DFT results

[SevenNet-l3i5 (machine-learned potential)] IrKS2 (#160), (11-20) surface, 16.6-Å-thick slab: E_surf = 0.60 J/m2
[MS-PBEl] CsSiTe3 (Cc), neutral Cs vacancy (17-fold site), 40-atom cell: calculated largest eigenvalue gap in the neighborhood of the Fermi level = 1.631 eV, calculated HOMO-LUMO gap = 0.000 eV
[r²SCAN+D3(BJ)] Zr3HfS4Se4 (#1): length of lattice vector a = 3.720 angstrom, b = 6.433 angstrom, lattice parameter c = 12.67 angstrom
[vdW-DF2] CoAc4Cl5 (#71), (100) surface, 6.0-Å-thick slab: density of states N(E) averaged over approximately EF ± 0.2 eV = 0.304 states/eV per atom
[HSE06+D3(BJ)] SnTaSe4 (#12), two-dimensional crystal, 1 ML: calculated energy gap = 0.00 eV
[r²SCAN+SOC] NbTaGe4 (#12), (010) surface, 10.1-Å-thick slab: density of states N(E) averaged over approximately EF ± 0.2 eV = 0.463 states/eV per atom
[AM05] rhombohedral AlLaO3: calculated largest eigenvalue gap in the neighborhood of the Fermi level = 3.972 eV, calculated HOMO-LUMO gap = 3.972 eV; vs measured: band gap 5.6 eV (perovskite)
[PBEsol] MgBa2O3 (#15), sulfur on the oxygen site (S_O) (site 1 of 4), on 1 of 12 sublattice sites: substitution energy = 2.38 eV
[HSE12] Zn2Mg2S3Te (#8), (010) surface, 10.0-Å-thick slab: E_vac − E_VBM = 6.55 eV
[LDA] HfSe (#109), (100) surface, 10.6-Å-thick slab: E_vac − E_VBM = 4.35 eV
[r2SCAN] Nb5Ta2 (#139): V/N = 18.0 Å^3/atom
[HSE06] PtCuSrGe2 (#119), (100) surface, 8.6-Å-thick slab (remark: doubtful: it includes the strain energy of another functional's geometry): E_surf = 0.90 J/m2